Simulation summary

Calculations on the reaction O-SiI3* + NH3 → O-SiI2(NH2)* + HI (co-reactant's ligand exchange; following O-H* + SiI4 → O-SiI3* + HI; the grafted Si is bonded to one O of the surface) on hydroxylated α-cristobalite SiO2(101) (single silanols, 4.9 OH/nm²) (1.63 nm² surface cell) with HSE06-D3(BJ)//r2SCAN+rVV10 with a ωB97M-V cluster correction (remark: not checked against measurements) yield an E(pre-reaction complex) − E(surface) − E(gas-phase reactant) of -0.69 eV, a reaction energy from separated reactants to separated products of -0.05 eV, a relative energy of the adsorbed product state before desorption (separated reactants = 0) of -0.47 eV and an E_des of the gas-phase product of 0.42 eV.
Calculations on an N vacancy near the interface of amorphous Al2O3 on amorphous Si3N4 (5.2 Å into the amorphous Si3N4 from interface 2, at a site bonded to 3 Si) with hybrid DFT (HSE06) (remark: one site in one model; this method missed its lab check) yield an effective U for charge state +1 of 2.23 eV, an effective U for charge state 0 of -0.35 eV and an effective U for charge state -1 of 1.11 eV.
With r2SCAN+rVV10//rev-vdW-DF2, we obtain for the reaction Ru(CH2CHCHCH2)(PhEt)* → Ru(PhEt)* + CH2CHCHCH2* on Ru(0001) (PhEt: ethylbenzene) (remark: this method puts whole depositions too far uphill; a bond is so stretched that an adsorbate may be little more than its pieces) an energy of reaction with all species adsorbed separately of -0.80 eV.
Calculations on the third saddle point along the reaction coordinate for Si–O cleavage by HF2⁻ in water (SiO2 modeled as a Si(OSiH3)(OH)2-OSiH3 cluster) (6 further explicit waters, etchant at 1 mol/L, associative path; at this point: Si-O breaks) with B3LYP-D4/C-PCM yield an interatomic distance r(Si-O) for the bond to the departing group of 2.236 Å and an absolute value of the imaginary frequency of 118 cm-1.
With DFT (r2SCAN), we obtain for P_Si at a 90° Si-core Shockley partial on the (0001) basal plane of silicon carbide (SiC) (P6_3mc, No. 186) (4H polytype, Burgers vector 1/3⟨1-100⟩, line along ⟨11-20⟩, glide plane (0001), core structure: glide set, with the single-period reconstruction, one defect per 12.3 Å of line) (remark: not checked against measurements) a (+1/0) transition level above the bulk valence band maximum for the defect at the dislocation core of 1.41 eV and a (0/-1) transition level above the bulk valence band maximum for the defect at the dislocation core of 1.66 eV.
With PBE0-D3(BJ)//ωB97X-D3(BJ), we obtain for the protolytic elimination of H2 from SiHI2OH + H2O to form SiI2(OH)2 in the gas phase (remark: the same calculation in ωB97M-V missed its lab check on activation energies) a ΔH‡ (298 K, singlet path, vs. separated reactants) of 119.1 kJ mol⁻¹.
Calculations on a lone W adatom on Al(111) with W substituting for one in four surface-layer atoms with RPBE (remark: the same calculation in r2SCAN+rVV10 missed its lab check on metal adatoms; the adatom is partly embedded, or the surface buckles under it; the added element's arrangement is assumed) yield an adsorption energy relative to the free atom (negative = bound) of -5.217 eV.
With PBEsol on rescaled r2SCAN geometries, we obtain for an added argon atom in amorphous Ta2N (in one cell, at the most stable site, with nearby atoms N 2.71, N 2.72, Ta 2.74, N 2.81, Ta 2.82, Ta 2.86, N 2.92, N 2.97, Ta 3.17, Ta 3.30, Ta 3.38, Ta 3.47 Å away, without zero-point energy) (remark: not checked against measurements; the glass itself settled at a site, which makes this unsure; a learned potential made the glass) an insertion energy at the most favourable site per atom, with respect to Ar gas of 3.58 eV.
With DFT (PBEsol), we obtain for the band of the symmetric N-C stretch of CH2 bonded to C and N (mixed with the antisymmetric Hf-N stretch of N bonded to two C and Hf; skeletal bend at N bonded to two C and Hf; the lower in wavenumber of 2 such; one mode per cell) at the reacting site after the step Si-H* + Hf(NEt2)4 → Si-Hf(NEt2)3* + HNEt2 on H-saturated Si(100)-2×1 (two H per dimer, one on each Si) (1.2 nm² supercell) (remark: the product may have lower forms) an avg. bond length (stretching bonds) of 1.448 Å.
Calculations on an isolated Al adatom on Mo(110) under 3% biaxial compressive strain with RPBE (remark: not checked against measurements) yield an adatom migration barrier for hopping in the most favourable direction of 0.437 eV.
With DFT (r2SCAN), we obtain for interstitial O in Ta5N6 (P63/mcm) (most stable site, O next to 3 Ta and 4 N, O taken from O2 gas) (remark: not checked against measurements; the real crystal is probably full of vacancies, unlike this ideal one) a dissolution energy neglecting zero-point vibrations of 0.68 eV and a dissolution energy including zero-point vibrational energy of 0.74 eV.
With DFT (r2SCAN), we obtain for Al on Ti's site next to interstitial H in tetragonal SrTiO3 (I4/mcm) (charge 0, C1 but nearly Cs symmetry, atom: the defect's Al, with 6 O and 1 H as neighbours) (remark: the perfect host has unstable modes in r2SCAN) an on-site force constant along the stiffest axis (all other atoms fixed) of 20.9 eV/Å², an on-site force constant along the intermediate principal axis (all other atoms fixed) of 16.0 eV/Å² and a minimum principal value of the onsite force-constant tensor Φ_ii (all other atoms clamped) of 14.9 eV/Å².
With HISS, we obtain for Si on C's site near the interface of nitrided SiO2 on the polar faces of 4H-SiC (3.1 Å into the 4H-SiC from interface 2, the C face, (000-1), of 4H-SiC against nitrided SiO2, at a site bonded to 4 Si) (remark: one site in one model; a metastable level in HSE06; includes a wider rearrangement of the stack; not converged with the cell's size; the same calculation in HSE06 missed its lab check) a trap energy E_T − E_V for the +4/+3 transition, with E_V of 4H-SiC of 0.47 eV.
With DFT (PBEsol), we obtain for the band of the O-H stretch of OH bonded to two Al (the lower in wavenumber of 2 such; one mode per cell) at the reacting site before the step O-H* + SiPh(OMe)3 → O-SiPh(OMe)2* + MeOH on hydroxylated alpha-Al2O3 (0001) carrying 15.3 × 10¹⁴ bridging OH/cm² (1.4 nm² supercell) (remark: not checked against measurements) an IR band intensity per simulation cell (electric field along the surface normal) of 6.7 km/mol.
With DFT (r2SCAN), we obtain for Be on the Al site complexed with O on the N site (BeAl–ON) in 2H-aluminum nitride (ground-state configuration in each charge state) (remark: not checked against measurements) a relaxation volume ΔV_rel of the 0 charge state of -4.1 Å3, a rate of change of formation energy with (001) in-plane biaxial tensile strain at charge 0 of 54 meV/%, a strain derivative of the defect formation energy for uniaxial stress along [100] (tensile strain positive), charge state 0, minimum over defect orientations of 1 meV/% and a maximum ∂E_form/∂ε over orientations, uniaxial tension along [100] with lateral relaxation, charge state 0 of 55 meV/%.
With HSE06 on r2SCAN geometries, we obtain for an O atom (bonded to 2 Ga and 1 Zn; 3.21 Å from the defect) at interstitial H (charge -1; as H on metal; nearest metals Ga at 1.6 Å, Zn at 1.8 Å, Ga at 2.9 Å, Ga at 3.2 Å and Zn at 3.2 Å) in amorphous oxide of Ga and Zn in the atomic ratio 2:1 (remark: such values missed their lab check; a learned potential made the glass; usually not the lowest form at this charge) a ¹⁷O quadrupole coupling C_Q (eQV_zz/h) of 6.09 MHz.